- Sr₂CdO₂I₂ [C2/m], on the lattice of Sr2ZnO2I2: HSE06 calculated electronic band gap 4.34 eV
- Ti₂Au₄Cd₃ [P3̄m1]: HSEsol calculated electronic band gap 0.00 eV
- LiYbMn₂P₂ [P3̄m1]: LDA (remark: not the ground state; doubtful: differences from other cells or methods may come from unequal k-meshes, smearings or other settings; 4f levels left out) calculated electronic band gap 0.00 eV
- rhombohedral LaFeO₃: HSE06 (remark: doubtful) calculated electronic band gap 1.92 eV
- SnTe [P6₃/mmc], started as wurtzite: WC calculated electronic band gap 0.41 eV [experimental value: SnTe (rock salt): band gap 0.18 eV (300 K, direct)]
- NbVCo₆ [P6̄m2]: HSE06 calculated electronic band gap 0.00 eV
- CaPbCu4O6 [P21/m]: PBEsol+D3(BJ) calculated electronic band gap 0.00 eV
- CoIn2GeO6 [R3]: HSE06 calculated electronic band gap 2.50 eV